At the r2SCAN level, Zn5Ca (P6/mmm, #191) shows a thermal pressure at 300 K (a) of 4.4 MPa/K, a thermal pressure at 300 K (b) of 4.4 MPa/K and a thermal pressure at 300 K (c) of 4.4 MPa/K.